Computed values

With PBEsol on r2SCAN geometries, we obtain for dissolved Li in WSi2 (I4/mmm) (rich limits set by the pure elements or spontaneous vacancies, ignoring other compounds) (remark: not checked against measurements; may not be converged with the cell's size; this route is in doubt) an equilibrium activation energy of diffusion as an interstitial, from its most stable site (W-rich) of 5.52 eV and an equilibrium activation energy of diffusion as an interstitial, from its most stable site (Si-rich) of 4.95 eV.